First-principles data

amorphous ternary oxide containing indium and gallium in a mole ratio of 2 to 1, O atom (bonded to 3 In and 1 Ga at 1.93 to 2.27 Å), quenched sample no. 8, free of defects
functional: LAK on r2SCAN geometries
remark: such values missed their lab check; a learned potential made the glass
electric quadrupole coupling constant C_Q of the O-17 nucleus: -2.29 MHz

amorphous ternary oxide containing indium and gallium in a mole ratio of 1 to 1, O atom (bonded to 1 In and 2 Ga; 1.63 Å from the defect) at interstitial H (charge -1; as a hydroxyl; nearest metals Ga at 2.3 Å, Ga at 2.6 Å, In at 2.6 Å, Ga at 2.6 Å and In at 2.7 Å)
functional: LAK on r2SCAN geometries
remark: such values missed their lab check; a learned potential made the glass; metals trap two of the electrons, and in HSE06 such forms are almost never as stable as charge +1; includes a lasting rearrangement of the glass
electric quadrupole coupling constant C_Q of the O-17 nucleus: 2.94 MHz